Computed values

FeNiO2 [P4/mmm] was studied in DFT-LDA (remark: doubtful: it includes the strain energy of another functional's geometry), where its total-energy difference E − E(ordered R3̄m) equals -30.12 meV per atom.
Within MACE-MPA-0 (machine-learned potential), Al1 Mg1 [Fd3̄m, no. 227] is found to have a total-energy difference E − E(ordered R3̄m) of 12.56 meV per atom.
Nb2CN [Imma] was studied in DFT (PBEsol) (remark: doubtful), where its total-energy difference E − E(ordered R3̄m) equals 13.17 meV per atom.
Ag2 Br1 Cl1 [P4/mmm, no. 123] was studied in GFN1-xTB (tight binding), where its total-energy difference E − E(ordered R3̄m) equals 9.810 meV per atom.
Within HSE06 hybrid DFT, Pb2 Se1 Te1 [C2/m, no. 12] (ordered P2/m structure with 50% unlike-atom pairs) (remark: doubtful: it includes the strain energy of another functional's geometry) is found to have a total-energy difference E − E(ordered R3̄m) of -0.014 meV per atom.
Within DFT (PBEsol), spinel-type lithium nickelate (remark: doubtful: it includes the strain energy of another functional's geometry) is found to have a total-energy difference E − E(ordered R3̄m) of 0.210 meV per atom.